Computed values

## (100)-oriented β-ZrF4 surface, reaction Zr(C2H5)2* + F* + C2H6(g) → Zr(C2H5)3* + HF(g) at a top Zr atom (originally bonded to 6 F), cell area 1.54 nm²
r2SCAN+rVV10 results
remark: not checked against measurements
reaction energy ΔE for taking up the ligand: 3.70 eV

## bond scission of adsorbed Ni(CH2CHCH2)(CH2CHCH) that gives Ni(CH2CHCH2)* and CH2CHCH* on the Si-terminated (111) surface of NiSi2
optB88-vdW//rev-vdW-DF2 results
remark: this method puts whole depositions too far uphill
ΔE_rxn (species adsorbed separately): -0.45 eV